Computed values

MoH in P42/mmc, No. 131 | PET-OMAD-S (machine-learned potential) | volume 9.3 Å³ per atom